Relaxed structures from a DFT study of MoH2Cp2 adsorbed on Mo(321) precovered with 1.8 (Cp) per nm²

They can include metastable forms and reference structures, such as a clean host or a free molecule. Learned potentials proposed many of the starting structures, and made any amorphous part.

A slab (C25H27Mo100), relaxed in rev-vdW-DF2 with the first 45 atoms held:
152
Lattice="13.6343 0 0 -5.9991 12.2436 0 0 0 27.5" pbc="T T F"
Mo 0 0 6
Mo 2.363 1.36 6
Mo 4.727 2.721 6
Mo 7.09 4.081 6
Mo 9.453 5.442 6
Mo -1.818 6.802 6
Mo 0.545 8.162 6
Mo 2.909 9.523 6
Mo 5.272 10.883 6
Mo 9.271 0.291 6.841
Mo 11.635 1.652 6.841
Mo 0.364 3.012 6.841
Mo 2.727 4.373 6.841
Mo 5.09 5.733 6.841
Mo 7.453 7.093 6.841
Mo -3.818 8.454 6.841
Mo -1.454 9.814 6.841
Mo 0.909 11.175 6.841
Mo 4.908 0.583 7.683
Mo 7.272 1.943 7.683
Mo 9.635 3.304 7.683
Mo -1.636 4.664 7.683
Mo 0.727 6.025 7.683
Mo 3.09 7.385 7.683
Mo 5.454 8.745 7.683
Mo 7.817 10.106 7.683
Mo -3.454 11.466 7.683
Mo 0.545 0.875 8.525
Mo 2.909 2.235 8.525
Mo 5.272 3.595 8.525
Mo 7.635 4.956 8.525
Mo 9.998 6.316 8.525
Mo -1.272 7.677 8.525
Mo 1.091 9.037 8.525
Mo 3.454 10.397 8.525
Mo 5.817 11.758 8.525
Mo 9.817 1.166 9.366
Mo 12.18 2.526 9.366
Mo 0.909 3.887 9.366
Mo 3.272 5.247 9.366
Mo 5.636 6.608 9.366
Mo 7.999 7.968 9.366
Mo -3.272 9.328 9.366
Mo -0.909 10.689 9.366
Mo 1.454 12.049 9.366
Mo 3.088 0.119 10.22
Mo 5.458 1.476 10.206
Mo 7.827 2.83 10.245
Mo 10.183 4.188 10.233
Mo -1.101 5.556 10.214
Mo 1.267 6.922 10.221
Mo 3.643 8.274 10.223
Mo 6.014 9.633 10.232
Mo -5.268 10.999 10.19
Mo 5.847 4.497 11.046
Mo 8.188 5.849 11.028
Mo 4.024 11.289 11.028
Mo 12.383 0.411 11.069
Mo 1.101 1.779 11.065
Mo 3.48 3.143 11.076
Mo -3.061 7.22 11.062
Mo -0.714 8.575 11.088
Mo 1.66 9.943 11.05
Mo 8.001 0.677 11.89
Mo 10.395 2.02 11.906
Mo -0.862 3.419 11.91
Mo 1.451 4.813 11.872
Mo 3.823 6.145 11.886
Mo 6.173 7.506 11.913
Mo 8.576 8.88 11.869
Mo -2.714 10.229 11.898
Mo -0.381 11.584 11.871
Mo 10.75 5.074 12.75
Mo 6.585 10.454 12.738
Mo -4.726 11.896 12.721
Mo 3.639 0.978 12.812
Mo 6.044 2.336 12.813
Mo 8.399 3.721 12.8
Mo -0.518 6.422 12.782
Mo 1.848 7.788 12.755
Mo 4.206 9.147 12.754
Mo 6.301 5.326 13.42
Mo 2.166 10.783 13.426
Mo 1.654 2.629 13.525
Mo 3.93 4.022 13.458
Mo 8.739 6.761 13.452
Mo -0.179 9.445 13.471
Mo 4.539 12.143 13.549
Mo 12.941 1.162 13.682
Mo -2.509 8.093 13.671
Mo 10.999 2.918 14.23
Mo 1.98 5.627 14.223
Mo 6.159 0.182 14.275
Mo -0.315 4.219 14.255
Mo 6.843 8.279 14.312
Mo -4.554 9.744 14.268
Mo -2.157 11.17 14.31
Mo 8.67 1.38 14.41
Mo 4.311 7.001 14.469
C 7.003 3.663 14.839
C 6.017 2.511 15.088
H 6.489 4.639 15.234
H 1.435 2.226 15.31
C 5.81 12.117 15.384
Mo 1.695 0.409 15.48
H 5.058 2.904 15.492
C 9.946 6.429 15.489
H -5.124 11.037 15.516
H 10.221 5.378 15.58
H 5.942 11.053 15.619
C 8.206 3.368 15.657
C 12.997 0.73 15.819
C 8.59 6.935 15.757
C -2.702 7.45 15.785
C 10.543 0.566 15.861
H 8.923 4.135 15.935
C 6.784 1.539 15.98
C 12.398 2.116 15.956
C -3.438 8.674 16.042
H 3.622 9.579 15.974
C 8.732 8.38 16.115
C 10.968 1.959 16.205
H -1.719 7.229 16.204
C 3.858 8.537 16.177
H 4.303 1.651 16.3
H 7.884 6.285 16.282
C 2.918 7.48 16.343
H 1.833 7.588 16.303
C 7.993 2.189 16.417
C 5.178 7.991 16.372
H -0.653 2.86 16.524
H 9.954 0.004 16.598
H 6.074 8.601 16.562
H -1.772 11.204 16.635
H 6.288 0.84 16.675
C 3.494 1.099 16.743
C 3.64 6.282 16.655
C 5.029 6.591 16.686
H -2.984 9.431 16.676
H 13.329 0.347 16.791
C -2.609 11.909 16.811
H 3.198 5.313 16.891
H 10.486 2.538 16.998
H 5.825 5.908 16.969
H 8.19 8.785 16.979
H 8.576 1.861 17.275
C 2.383 1.672 17.422
H 2.177 2.735 17.523
C -3.809 11.629 17.566
H -4.19 10.647 17.832
C 1.608 0.616 17.95
H 0.687 0.73 18.517

A slab (C25H27Mo100), relaxed in rev-vdW-DF2 with the first 45 atoms held:
152
Lattice="13.6343 0 0 -5.9991 12.2436 0 0 0 27.5" pbc="T T F"
Mo 0 0 6
Mo 2.363 1.36 6
Mo 4.727 2.721 6
Mo 7.09 4.081 6
Mo 9.453 5.442 6
Mo -1.818 6.802 6
Mo 0.545 8.162 6
Mo 2.909 9.523 6
Mo 5.272 10.883 6
Mo 9.271 0.291 6.841
Mo 11.635 1.652 6.841
Mo 0.364 3.012 6.841
Mo 2.727 4.373 6.841
Mo 5.09 5.733 6.841
Mo 7.453 7.093 6.841
Mo -3.818 8.454 6.841
Mo -1.454 9.814 6.841
Mo 0.909 11.175 6.841
Mo 4.908 0.583 7.683
Mo 7.272 1.943 7.683
Mo 9.635 3.304 7.683
Mo -1.636 4.664 7.683
Mo 0.727 6.025 7.683
Mo 3.09 7.385 7.683
Mo 5.454 8.745 7.683
Mo 7.817 10.106 7.683
Mo -3.454 11.466 7.683
Mo 0.545 0.875 8.525
Mo 2.909 2.235 8.525
Mo 5.272 3.595 8.525
Mo 7.635 4.956 8.525
Mo 9.998 6.316 8.525
Mo -1.272 7.677 8.525
Mo 1.091 9.037 8.525
Mo 3.454 10.397 8.525
Mo 5.817 11.758 8.525
Mo 9.817 1.166 9.366
Mo 12.18 2.526 9.366
Mo 0.909 3.887 9.366
Mo 3.272 5.247 9.366
Mo 5.636 6.608 9.366
Mo 7.999 7.968 9.366
Mo -3.272 9.328 9.366
Mo -0.909 10.689 9.366
Mo 1.454 12.049 9.366
Mo 3.086 0.119 10.231
Mo 5.456 1.478 10.214
Mo 7.821 2.827 10.248
Mo 10.18 4.19 10.226
Mo -1.097 5.562 10.21
Mo 1.269 6.915 10.225
Mo 3.631 8.275 10.216
Mo 6.006 9.637 10.218
Mo -5.267 10.997 10.199
Mo 8.188 5.841 11.032
Mo 1.665 9.946 11.046
Mo 4.025 11.289 11.036
Mo 12.392 0.405 11.072
Mo 1.102 1.775 11.068
Mo 3.482 3.144 11.077
Mo 5.84 4.497 11.051
Mo -3.058 7.225 11.066
Mo -0.713 8.584 11.074
Mo 6.186 7.51 11.834
Mo 8.008 0.672 11.888
Mo 10.398 2.02 11.904
Mo -0.875 3.412 11.895
Mo 1.45 4.824 11.877
Mo 3.795 6.145 11.916
Mo 8.552 8.867 11.87
Mo -2.729 10.221 11.933
Mo -0.377 11.588 11.876
Mo 10.751 5.072 12.726
Mo 6.606 10.459 12.734
Mo 3.636 0.976 12.816
Mo 6.042 2.333 12.836
Mo 8.404 3.723 12.805
Mo -0.513 6.407 12.77
Mo 1.795 7.805 12.758
Mo 4.223 9.133 12.764
Mo -4.731 11.87 12.754
Mo 6.285 5.35 13.432
Mo 2.169 10.778 13.439
Mo 1.666 2.657 13.496
Mo 3.903 4 13.461
Mo 8.72 6.773 13.468
Mo -0.189 9.443 13.458
Mo -2.55 8.073 13.579
Mo 4.564 12.132 13.555
Mo 12.959 1.183 13.685
Mo 10.965 2.938 14.231
Mo -0.346 4.223 14.225
Mo 4.418 7.023 14.225
Mo 6.186 0.163 14.275
Mo 6.792 8.265 14.303
Mo -2.172 11.157 14.283
Mo 8.687 1.373 14.388
Mo -4.559 9.736 14.415
Mo 1.95 5.689 14.483
C 6.938 3.656 14.829
C 6.028 2.452 15.132
H 1.448 2.233 15.267
H 6.391 4.6 15.264
C 5.843 12.154 15.389
Mo 1.765 0.449 15.484
C 9.826 6.846 15.522
H -5.131 11.141 15.518
H 5.047 2.756 15.55
C 8.219 3.407 15.554
H 5.97 11.093 15.638
H 10.368 5.923 15.745
C 8.352 6.928 15.742
C 13.029 0.772 15.83
H 8.918 4.212 15.785
C 10.579 0.609 15.859
C 12.428 2.169 15.91
C -3.244 8.148 15.921
H 1.282 8.307 15.942
C 6.886 1.536 15.993
C 11 2.005 16.192
H 7.834 6.071 16.178
C 2.943 6.816 16.237
C 1.583 7.287 16.166
H -2.198 8.278 16.219
H 4.703 0.91 16.344
H 3.834 7.483 16.318
C 8.071 8.301 16.253
C 8.082 2.241 16.361
H -0.626 2.915 16.479
H -0.358 6.232 16.533
C 0.729 6.194 16.478
C -4.288 8.963 16.479
H 9.982 0.051 16.591
C 2.909 5.435 16.648
H 6.49 0.817 16.724
H 13.324 0.416 16.822
C 3.733 0.773 16.785
C 1.546 5.058 16.773
H 3.786 4.829 16.862
H 7.223 8.505 16.923
H 10.543 2.581 17.001
H 3.012 2.864 16.992
H 1.178 4.08 17.07
H -2.337 10.799 17.069
C -2.849 11.761 17.115
C 2.845 1.806 17.154
H 8.695 1.969 17.216
H -4.132 9.699 17.254
C 1.701 1.21 17.744
C -4.126 12.041 17.716
H 0.838 1.739 18.142
H -4.824 11.319 18.131

A slab (C25H27Mo100), relaxed in rev-vdW-DF2 with the first 45 atoms held:
152
Lattice="13.6343 0 0 -5.9991 12.2436 0 0 0 27.5" pbc="T T F"
Mo 0 0 6
Mo 2.363 1.36 6
Mo 4.727 2.721 6
Mo 7.09 4.081 6
Mo 9.453 5.442 6
Mo -1.818 6.802 6
Mo 0.545 8.162 6
Mo 2.909 9.523 6
Mo 5.272 10.883 6
Mo 9.271 0.291 6.841
Mo 11.635 1.652 6.841
Mo 0.364 3.012 6.841
Mo 2.727 4.373 6.841
Mo 5.09 5.733 6.841
Mo 7.453 7.093 6.841
Mo -3.818 8.454 6.841
Mo -1.454 9.814 6.841
Mo 0.909 11.175 6.841
Mo 4.908 0.583 7.683
Mo 7.272 1.943 7.683
Mo 9.635 3.304 7.683
Mo -1.636 4.664 7.683
Mo 0.727 6.025 7.683
Mo 3.09 7.385 7.683
Mo 5.454 8.745 7.683
Mo 7.817 10.106 7.683
Mo -3.454 11.466 7.683
Mo 0.545 0.875 8.525
Mo 2.909 2.235 8.525
Mo 5.272 3.595 8.525
Mo 7.635 4.956 8.525
Mo 9.998 6.316 8.525
Mo -1.272 7.677 8.525
Mo 1.091 9.037 8.525
Mo 3.454 10.397 8.525
Mo 5.817 11.758 8.525
Mo 9.817 1.166 9.366
Mo 12.18 2.526 9.366
Mo 0.909 3.887 9.366
Mo 3.272 5.247 9.366
Mo 5.636 6.608 9.366
Mo 7.999 7.968 9.366
Mo -3.272 9.328 9.366
Mo -0.909 10.689 9.366
Mo 1.454 12.049 9.366
Mo 3.076 0.129 10.226
Mo 5.45 1.482 10.209
Mo 7.817 2.835 10.23
Mo 10.176 4.186 10.213
Mo -1.081 5.55 10.224
Mo 1.277 6.911 10.22
Mo 3.634 8.278 10.216
Mo 6.008 9.629 10.192
Mo -5.266 11.003 10.226
Mo -3.052 7.203 11.035
Mo 12.381 0.416 11.062
Mo 1.083 1.782 11.118
Mo 3.479 3.144 11.079
Mo 5.848 4.5 11.051
Mo 8.209 5.86 11.074
Mo -0.699 8.576 11.051
Mo 1.645 9.934 11.057
Mo 4.023 11.296 11.059
Mo 8.004 0.672 11.843
Mo 6.203 7.511 11.824
Mo 10.382 2.03 11.897
Mo -0.941 3.436 11.874
Mo 1.434 4.773 11.948
Mo 3.814 6.123 11.895
Mo 8.565 8.844 11.89
Mo -2.724 10.206 11.87
Mo -0.382 11.602 11.87
Mo 4.192 9.12 12.731
Mo 6.571 10.477 12.697
Mo 3.618 0.99 12.772
Mo 6.034 2.328 12.822
Mo 8.398 3.72 12.777
Mo 10.771 5.119 12.753
Mo -0.493 6.423 12.772
Mo 1.805 7.772 12.772
Mo -4.723 11.868 12.826
Mo 2.149 10.768 13.419
Mo 1.628 2.691 13.53
Mo 3.907 3.981 13.464
Mo 6.365 5.33 13.47
Mo 8.709 6.764 13.468
Mo -2.535 8.109 13.522
Mo -0.21 9.443 13.549
Mo 4.502 12.089 13.525
Mo 12.851 1.257 13.673
Mo 4.434 6.967 14.147
Mo 6.146 0.263 14.278
Mo 8.623 1.353 14.303
Mo 10.837 2.959 14.28
Mo -0.407 4.227 14.348
Mo 6.772 8.326 14.251
Mo -2.142 11.154 14.288
Mo -4.465 9.723 14.388
H 5.464 10.584 14.353
Mo 2.024 5.734 14.544
C 7.098 3.651 14.888
H -4.935 11.547 14.872
C 6.143 2.481 15.203
H 6.657 4.628 15.34
Mo 6.952 11.047 15.461
C 0.377 2.281 15.641
H 5.166 2.785 15.624
C 8.399 3.316 15.57
C -1.355 8.476 15.554
C 13.046 1.123 15.82
H 1.449 2.066 15.839
H 9.127 4.112 15.791
H -0.872 7.54 15.835
C -2.831 8.63 15.827
C -0.731 9.773 15.879
C 6.965 1.52 16.038
C 11.747 1.77 16.082
H 3.868 7.911 16.1
H 5.981 8.025 16.137
C 3.163 7.068 16.195
H 1.246 8.201 16.207
H 0.319 9.897 16.158
C 11.952 3.193 16.329
C -0.241 3.45 16.318
C 1.753 7.256 16.338
C -3.019 10.034 16.291
C 8.231 2.14 16.37
H -3.322 7.806 16.359
C 6.246 9.093 16.442
H 4.232 10.13 16.419
C -1.725 10.68 16.412
H 10.913 1.197 16.483
C 3.473 5.71 16.534
H -0.129 0.443 16.593
H 4.465 5.269 16.607
H 6.507 0.81 16.744
C 2.249 5.064 16.835
C 1.189 6.028 16.755
C 5.262 10.099 16.771
H 11.282 3.779 16.965
H 0.15 5.88 17.028
H -3.822 10.353 16.954
H 2.169 4.02 17.117
C 7.482 9.457 17.091
H -1.515 11.504 17.094
H 8.892 1.818 17.176
H 0.224 3.918 17.181
H 8.351 8.811 17.162
C 5.901 11.077 17.566
C 7.271 10.693 17.767
H 5.437 11.977 17.96
H 7.998 11.221 18.382

A slab (C25H27Mo100), relaxed in rev-vdW-DF2 with the first 45 atoms held:
152
Lattice="13.6343 0 0 -5.9991 12.2436 0 0 0 27.5" pbc="T T F"
Mo 0 0 6
Mo 2.363 1.36 6
Mo 4.727 2.721 6
Mo 7.09 4.081 6
Mo 9.453 5.442 6
Mo -1.818 6.802 6
Mo 0.545 8.162 6
Mo 2.909 9.523 6
Mo 5.272 10.883 6
Mo 9.271 0.291 6.841
Mo 11.635 1.652 6.841
Mo 0.364 3.012 6.841
Mo 2.727 4.373 6.841
Mo 5.09 5.733 6.841
Mo 7.453 7.093 6.841
Mo -3.818 8.454 6.841
Mo -1.454 9.814 6.841
Mo 0.909 11.175 6.841
Mo 4.908 0.583 7.683
Mo 7.272 1.943 7.683
Mo 9.635 3.304 7.683
Mo -1.636 4.664 7.683
Mo 0.727 6.025 7.683
Mo 3.09 7.385 7.683
Mo 5.454 8.745 7.683
Mo 7.817 10.106 7.683
Mo -3.454 11.466 7.683
Mo 0.545 0.875 8.525
Mo 2.909 2.235 8.525
Mo 5.272 3.595 8.525
Mo 7.635 4.956 8.525
Mo 9.998 6.316 8.525
Mo -1.272 7.677 8.525
Mo 1.091 9.037 8.525
Mo 3.454 10.397 8.525
Mo 5.817 11.758 8.525
Mo 9.817 1.166 9.366
Mo 12.18 2.526 9.366
Mo 0.909 3.887 9.366
Mo 3.272 5.247 9.366
Mo 5.636 6.608 9.366
Mo 7.999 7.968 9.366
Mo -3.272 9.328 9.366
Mo -0.909 10.689 9.366
Mo 1.454 12.049 9.366
Mo 3.087 0.113 10.223
Mo 5.453 1.475 10.214
Mo 7.817 2.834 10.214
Mo 10.172 4.203 10.218
Mo -1.085 5.56 10.212
Mo 1.266 6.918 10.227
Mo 3.64 8.277 10.21
Mo 5.991 9.635 10.223
Mo -5.27 11.004 10.213
Mo 3.467 3.134 11.032
Mo 8.176 5.849 11.046
Mo 12.383 0.403 11.073
Mo 1.109 1.781 11.073
Mo 5.834 4.49 11.058
Mo -3.075 7.215 11.068
Mo -0.722 8.563 11.06
Mo 1.664 9.931 11.071
Mo 4.013 11.285 11.055
Mo -0.355 11.563 11.846
Mo 8.025 0.702 11.892
Mo 10.359 2.053 11.871
Mo -0.93 3.431 11.861
Mo 1.419 4.774 11.912
Mo 3.807 6.138 11.864
Mo 6.177 7.492 11.88
Mo 8.545 8.858 11.855
Mo -2.717 10.22 11.893
Mo 6.024 2.335 12.738
Mo 10.767 5.088 12.704
Mo 1.854 7.781 12.743
Mo 3.658 1.003 12.754
Mo 8.388 3.712 12.783
Mo -0.532 6.468 12.786
Mo 4.217 9.148 12.797
Mo 6.576 10.519 12.759
Mo -4.685 11.868 12.791
Mo 1.567 2.621 13.448
Mo 12.888 1.291 13.515
Mo 3.933 4.024 13.496
Mo 6.309 5.3 13.533
Mo 8.678 6.753 13.523
Mo 2.179 10.791 13.545
Mo 4.542 12.145 13.52
Mo -2.604 8.066 13.564
Mo -0.184 9.486 13.55
Mo 6.19 0.262 14.233
Mo 10.897 2.904 14.249
Mo 8.576 1.563 14.28
Mo 2.022 5.594 14.303
Mo 4.416 6.995 14.287
Mo 6.774 8.323 14.288
Mo -4.521 9.768 14.282
Mo -2.108 11.083 14.299
Mo -0.426 4.287 14.443
H 12.844 0.802 15.345
C 9.849 7.133 15.543
C 4.939 4.149 15.615
C 1.095 9.963 15.552
H 9.777 2.057 15.713
H 5.365 3.164 15.805
C 3.502 4.426 15.816
H 10.379 6.229 15.827
C 8.372 7.201 15.778
C -0.381 9.992 15.804
C 5.677 5.361 15.912
C -3.233 8.437 15.927
H 1.66 9.082 15.87
C 1.598 11.314 15.87
H 2.638 11.528 16.107
Mo 11.266 1.01 16.196
C -1.313 2.939 16.227
H 6.732 5.319 16.174
C 3.419 5.881 16.207
C 8.082 8.606 16.207
H 4.742 10.203 16.209
C -0.725 11.4 16.199
H 2.915 3.656 16.325
C -1.891 4.263 16.334
H -2.211 8.54 16.273
H 7.286 11.073 16.335
H 0.862 2.363 16.422
C 0.12 3.16 16.37
H 10.667 4.454 16.366
C 4.778 6.384 16.393
H 7.962 6.391 16.384
H -0.742 9.175 16.436
C -4.285 9.289 16.429
C 0.524 12.137 16.379
C -0.877 5.245 16.543
C 0.373 4.552 16.617
H -1.026 6.311 16.697
H 7.215 8.849 16.836
H -1.586 11.637 16.84
H 2.632 6.29 16.85
C 5.116 10.984 16.872
H 6.657 0.766 17.021
H 1.295 4.973 16.999
C 6.469 11.426 16.957
H 5.048 7.182 17.086
H -4.135 10.135 17.101
H 10.575 2.149 17.239
C 4.358 11.769 17.79
C 12.558 0.21 17.947
H 3.297 11.674 18.004
H -0.174 0.737 18.244
C 11.252 0.418 18.464
H 10.979 1.109 19.256

A slab (C25H27Mo100), relaxed in rev-vdW-DF2 with the first 45 atoms held:
152
Lattice="13.6343 0 0 -5.9991 12.2436 0 0 0 27.5" pbc="T T F"
Mo 0 0 6
Mo 2.363 1.36 6
Mo 4.727 2.721 6
Mo 7.09 4.081 6
Mo 9.453 5.442 6
Mo -1.818 6.802 6
Mo 0.545 8.162 6
Mo 2.909 9.523 6
Mo 5.272 10.883 6
Mo 9.271 0.291 6.841
Mo 11.635 1.652 6.841
Mo 0.364 3.012 6.841
Mo 2.727 4.373 6.841
Mo 5.09 5.733 6.841
Mo 7.453 7.093 6.841
Mo -3.818 8.454 6.841
Mo -1.454 9.814 6.841
Mo 0.909 11.175 6.841
Mo 4.908 0.583 7.683
Mo 7.272 1.943 7.683
Mo 9.635 3.304 7.683
Mo -1.636 4.664 7.683
Mo 0.727 6.025 7.683
Mo 3.09 7.385 7.683
Mo 5.454 8.745 7.683
Mo 7.817 10.106 7.683
Mo -3.454 11.466 7.683
Mo 0.545 0.875 8.525
Mo 2.909 2.235 8.525
Mo 5.272 3.595 8.525
Mo 7.635 4.956 8.525
Mo 9.998 6.316 8.525
Mo -1.272 7.677 8.525
Mo 1.091 9.037 8.525
Mo 3.454 10.397 8.525
Mo 5.817 11.758 8.525
Mo 9.817 1.166 9.366
Mo 12.18 2.526 9.366
Mo 0.909 3.887 9.366
Mo 3.272 5.247 9.366
Mo 5.636 6.608 9.366
Mo 7.999 7.968 9.366
Mo -3.272 9.328 9.366
Mo -0.909 10.689 9.366
Mo 1.454 12.049 9.366
Mo 3.097 0.103 10.201
Mo 5.466 1.482 10.209
Mo 7.837 2.84 10.227
Mo 10.188 4.206 10.233
Mo -1.1 5.55 10.246
Mo 1.264 6.907 10.228
Mo 3.636 8.279 10.227
Mo 5.998 9.639 10.221
Mo -5.299 10.987 10.19
Mo 4.025 11.304 11.049
Mo 12.381 0.421 11.082
Mo 1.101 1.778 11.057
Mo 3.479 3.132 11.061
Mo 5.852 4.504 11.051
Mo 8.225 5.864 11.07
Mo -3.056 7.214 11.081
Mo -0.706 8.569 11.082
Mo 1.663 9.948 11.055
Mo -2.734 10.195 11.833
Mo 7.988 0.714 11.883
Mo -0.889 3.395 11.878
Mo 1.462 4.783 11.863
Mo 3.82 6.122 11.881
Mo 6.156 7.509 11.918
Mo 8.542 8.867 11.893
Mo -0.37 11.571 11.875
Mo 10.372 2.077 11.958
Mo -4.66 11.839 12.647
Mo 3.663 0.965 12.739
Mo 4.166 9.14 12.74
Mo 6.053 2.307 12.762
Mo 8.374 3.708 12.772
Mo -0.528 6.429 12.845
Mo 1.857 7.786 12.758
Mo 6.523 10.504 12.818
Mo 10.777 5.054 12.913
Mo 4 4.014 13.432
Mo 6.332 5.315 13.45
Mo -0.163 9.456 13.447
Mo 4.412 12.166 13.444
Mo 8.622 6.753 13.477
Mo -2.615 8.121 13.504
Mo 2.138 10.82 13.473
Mo 1.691 2.572 13.56
Mo 12.916 1.175 13.66
Mo 2.051 5.59 14.21
Mo 6.19 0.165 14.263
Mo 10.914 2.967 14.348
Mo -0.189 4.114 14.273
Mo 6.712 8.268 14.257
Mo -4.606 9.806 14.318
Mo -2.16 11.06 14.259
H -5.46 12.16 14.269
Mo 8.5 1.578 14.529
Mo 4.333 6.932 14.484
C -1.845 6.422 14.889
C 5.998 11.678 14.999
H 4.886 11.438 15.216
H 1.197 2.108 15.321
C 11.019 5.166 15.346
H -2.341 7.37 15.346
C 6.864 10.424 15.264
C -0.451 6.268 15.406
Mo 1.906 0.334 15.459
H 0.184 7.149 15.542
C 12.496 0.526 15.85
H 4.154 2.357 15.797
H 10.072 5.403 15.861
H 6.238 9.742 15.876
C 4.597 0.117 15.957
H 7.912 4.142 16.108
C -1.585 4.347 16.099
C 8.004 10.939 16.15
C 3.846 1.398 16.212
C -0.365 5.113 16.249
H 5.654 0.028 16.348
C 8.116 3.092 16.303
H 11.792 1.183 16.36
C 9.419 2.504 16.439
C 5.475 7.439 16.432
C 7.161 2.064 16.496
H 6.086 2.209 16.505
C 5.081 6.054 16.495
C 4.275 8.239 16.486
H 4.212 9.324 16.468
C 0.038 0.07 16.589
H 5.752 5.203 16.583
C 3.65 6.012 16.56
C 3.167 7.362 16.556
H 2.127 7.675 16.608
H 6.511 7.776 16.606
C -2.353 11.39 16.589
C 9.251 1.109 16.741
H 10.314 3.072 16.656
H 3.054 5.11 16.719
H -2.127 10.323 16.72
C 7.864 0.845 16.771
H 11.828 3.663 16.921
H 8.389 10.237 16.905
H 10.037 0.401 16.983
H 0.385 4.949 17.024
H 1.436 12.125 17.032
C 2.923 1.246 17.29
C -3.242 12.092 17.488
H 0.142 0.36 17.639
H 2.402 2.036 17.829
H -3.866 11.618 18.242

A slab (C25H27Mo100), relaxed in rev-vdW-DF2 with the first 45 atoms held:
152
Lattice="13.6343 0 0 -5.9991 12.2436 0 0 0 27.5" pbc="T T F"
Mo 0 0 6
Mo 2.363 1.36 6
Mo 4.727 2.721 6
Mo 7.09 4.081 6
Mo 9.453 5.442 6
Mo -1.818 6.802 6
Mo 0.545 8.162 6
Mo 2.909 9.523 6
Mo 5.272 10.883 6
Mo 9.271 0.291 6.841
Mo 11.635 1.652 6.841
Mo 0.364 3.012 6.841
Mo 2.727 4.373 6.841
Mo 5.09 5.733 6.841
Mo 7.453 7.093 6.841
Mo -3.818 8.454 6.841
Mo -1.454 9.814 6.841
Mo 0.909 11.175 6.841
Mo 4.908 0.583 7.683
Mo 7.272 1.943 7.683
Mo 9.635 3.304 7.683
Mo -1.636 4.664 7.683
Mo 0.727 6.025 7.683
Mo 3.09 7.385 7.683
Mo 5.454 8.745 7.683
Mo 7.817 10.106 7.683
Mo -3.454 11.466 7.683
Mo 0.545 0.875 8.525
Mo 2.909 2.235 8.525
Mo 5.272 3.595 8.525
Mo 7.635 4.956 8.525
Mo 9.998 6.316 8.525
Mo -1.272 7.677 8.525
Mo 1.091 9.037 8.525
Mo 3.454 10.397 8.525
Mo 5.817 11.758 8.525
Mo 9.817 1.166 9.366
Mo 12.18 2.526 9.366
Mo 0.909 3.887 9.366
Mo 3.272 5.247 9.366
Mo 5.636 6.608 9.366
Mo 7.999 7.968 9.366
Mo -3.272 9.328 9.366
Mo -0.909 10.689 9.366
Mo 1.454 12.049 9.366
Mo 3.095 0.109 10.248
Mo 5.46 1.467 10.232
Mo 7.819 2.838 10.216
Mo 10.17 4.197 10.21
Mo -1.087 5.554 10.206
Mo 1.274 6.926 10.199
Mo 3.632 8.29 10.213
Mo 6 9.63 10.194
Mo -5.264 10.998 10.237
Mo 3.476 3.131 11.025
Mo -3.077 7.208 11.045
Mo 12.384 0.415 11.054
Mo 1.102 1.763 11.09
Mo 5.842 4.497 11.074
Mo 8.18 5.859 11.089
Mo -0.714 8.583 11.072
Mo 1.645 9.95 11.092
Mo 4.029 11.311 11.065
Mo -0.93 3.415 11.836
Mo 8.001 0.704 11.916
Mo 10.39 2.055 11.883
Mo 1.454 4.763 11.861
Mo 3.813 6.134 11.857
Mo 6.177 7.513 11.869
Mo 8.569 8.85 11.886
Mo -2.719 10.233 11.914
Mo -0.347 11.59 11.922
Mo 6.01 2.354 12.731
Mo 10.749 5.065 12.73
Mo -0.512 6.407 12.709
Mo 1.828 7.788 12.746
Mo 4.187 9.148 12.743
Mo 6.569 10.507 12.718
Mo 3.687 1.005 12.78
Mo 8.388 3.715 12.782
Mo -4.697 11.883 12.852
Mo 1.645 2.651 13.435
Mo 3.971 4.052 13.517
Mo 8.634 6.72 13.466
Mo -2.554 7.988 13.507
Mo 2.146 10.77 13.482
Mo 4.516 12.148 13.505
Mo 12.875 1.257 13.645
Mo 6.302 5.364 13.599
Mo -0.197 9.431 13.599
Mo 8.597 1.562 14.219
Mo -0.368 4.24 14.243
Mo 6.766 8.416 14.247
Mo 10.899 2.95 14.343
Mo 2 5.595 14.266
Mo 4.342 7.073 14.255
Mo -4.505 9.728 14.349
Mo -2.137 10.952 14.275
H 5.498 10.65 14.364
Mo 6.221 0.205 14.496
H -4.884 11.549 14.918
C -1.094 7.975 15.511
Mo 6.938 11.241 15.475
C 0.516 2.415 15.599
C 5.066 4.495 15.596
H -0.133 7.469 15.61
H 1.579 2.108 15.707
H -2.453 6.199 15.742
C -2.338 7.277 15.654
C -0.529 1.343 15.841
C 3.567 4.507 15.771
C -1.289 9.397 15.836
H 5.619 3.622 15.915
C -3.373 8.248 15.874
C 5.57 5.809 16.01
C -2.774 9.594 16.08
C 11.895 2.107 16.227
H 7.324 2.737 16.154
C 3.235 5.914 16.178
H 4.355 9.844 16.222
C 6.927 1.722 16.264
C 0.059 3.661 16.259
H 3.123 3.674 16.331
H 9.302 7.927 16.293
C 7.716 0.535 16.39
H 8.811 0.477 16.429
C 5.556 1.35 16.44
H 4.694 2.008 16.421
C -1.393 3.505 16.407
H 6.594 5.952 16.36
C 4.471 6.635 16.434
H 6.494 8.151 16.377
H -0.079 0.631 16.594
C 6.495 9.243 16.586
H -0.606 9.819 16.57
C 0.834 11.683 16.645
C 5.318 10.072 16.676
C -0.498 12.2 16.719
H 11.057 1.645 16.752
H 2.341 6.161 16.772
H 1.162 10.664 16.829
H 0.672 4.249 16.946
H -1.998 4.194 17
H -3.061 10.177 16.967
H -1.39 11.675 17.048
H 4.544 7.506 17.083
C 7.545 9.904 17.321
C 5.653 11.236 17.416
H 8.531 9.503 17.529
H 4.973 12.04 17.677
C 7.02 11.112 17.838
H 7.564 11.82 18.461
